| Crystal | System | Theory | Remark | Thermochemical threshold energy at 0 K [eV] |
|---|---|---|---|---|
| gas-phase ion-pair formation e⁻ + ZnH(NHtBu) → ZnH⁻ + NHtBu⁺ (rearranged) + e⁻ | - | ωB97M-V//ωB97X-D3(BJ) | not checked against measurements | 7.45 |
| gas-phase dissociative ionization e⁻ + P(iPr)Cl2 → PCl2⁺ + iPr + 2 e⁻ | - | CCSD(T)//ωB97X-D3(BJ) | not checked against measurements | 11.46 |
| reaction AsH₂(NCO)(g) + e⁻ → AsH(NCO)⁻(g) + H(g) | - | r²SCAN-D4//ωB97X-D3(BJ) | not checked against measurements | 1.30 |
| dissociative (e,2e) reaction of gas-phase CH₂FCN leading to neutral CH₂FC and the N⁺ ion | parent molecule: fluoroacetonitrile | CCSD(T)//ωB97X-D3(BJ) | - | 23.37 |
| reaction InCl₃(py)(g) + e⁻ → InCl₃⁻(g) + C5H5N(g) | py: pyridine | B2GP-PLYP-D3(BJ)//ωB97X-D3(BJ) | not checked against measurements | -0.92 |
| gas-phase ion-pair formation e⁻ + YEtCl2 → YCl2⁻ + C2H5⁺ + e⁻ | - | CCSD(T)//ωB97X-D3(BJ) | not checked against measurements | 9.27 |
| the gas-phase dissociative ionization e⁻ + TaCpCl4 → TaCpCl3 + Cl⁺ + 2 e⁻ | - | PBE0-D3(BJ)//ωB97X-D3(BJ) | not checked against measurements | 16.29 |
| CHBrI⁺ formation from gas-phase CHFBrI (e⁻ + CHFBrI → CHBrI⁺ + F + 2e⁻) | - | B2GP-PLYP-D3(BJ)//ωB97X-D3(BJ) | this method's mean absolute error is over its lab check's limit | 12.27 |
| gas-phase ion-pair formation e⁻ + AlBr3(NCMe) → AlBr2(NCMe)⁺ + Br⁻ + e⁻ | NCMe: acetonitrile | ωB97M-V//ωB97X-D3(BJ) | not checked against measurements | 6.86 |
| the gas-phase dissociative electron attachment e⁻ + GeH(NH2)3 → GeH(NH2)2 + NH2⁻ | - | B2GP-PLYP-D3(BJ)//ωB97X-D3(BJ) | not checked against measurements | 3.06 |
| gas-phase dissociative ionization e⁻ + Ga(MeCp)Me2 → Ga(MeCp)Me + CH3⁺ + 2 e⁻ | - | ωB97M-V//ωB97X-D3(BJ) | not checked against measurements | 12.85 |
| gas-phase ion-pair formation e⁻ + MgEt(OH) → Mg(OH)⁻ + C2H5⁺ + e⁻ | - | PBE0-D3(BJ)//ωB97X-D3(BJ) | not checked against measurements | 9.31 |
| gas-phase DEA reaction SnF(OH)₂ + e⁻ → Sn(OH)₂ + F⁻ | - | CCSD(T)//ωB97X-D3(BJ) | not checked against measurements | -0.49 |
| gas-phase dissociative electron attachment e⁻ + Se(NH2)(NEtMe) → Se(NH2) + NEtMe⁻ | - | ωB97M-V//ωB97X-D3(BJ) | not checked against measurements | 1.32 |
| gas-phase electron-impact dissociative ionization WF₅(SH) + e⁻ → SH⁺ + WF₅ + 2e⁻ | - | ωB97M-V//ωB97X-D3(BJ) | not checked against measurements | 12.55 |
| dipolar dissociation (DD) channel e⁻ + SiOF → O⁻ + [SiF]⁺ + e⁻ (gas phase) | - | CCSD(T)//ωB97X-D3(BJ) | not checked against measurements | 11.59 |